When LaRh [P63/mmc] is calculated with r2SCAN, the σ_abs/V for a small spherical nanoparticle in water at λ = 400–700 nm is 10 μm²/μm³ and the σ_abs/V for a small spherical nanoparticle in water at λ = 700–1350 nm is 5.2 μm²/μm³.
When Zr4C2AsS [P-6m2] is calculated with r2SCAN, the σ_abs/V for a small spherical nanoparticle in water at λ = 400–700 nm is 17 μm²/μm³ and the σ_abs/V for a small spherical nanoparticle in water at λ = 700–1350 nm is 5.8 μm²/μm³.
When Zr4Ir7Ga6 [Im-3m] is calculated with r2SCAN, the σ_abs/V for a small spherical nanoparticle in water at λ = 400–700 nm is 8.1 μm²/μm³ and the σ_abs/V for a small spherical nanoparticle in water at λ = 700–1350 nm is 3.1 μm²/μm³.
We ran r2SCAN on Y2Pd3CuSn4 [P-4m2] and found that its σ_abs/V for a small spherical nanoparticle in water at λ = 400–700 nm is 21 μm²/μm³ and its σ_abs/V for a small spherical nanoparticle in water at λ = 700–1350 nm is 7.0 μm²/μm³.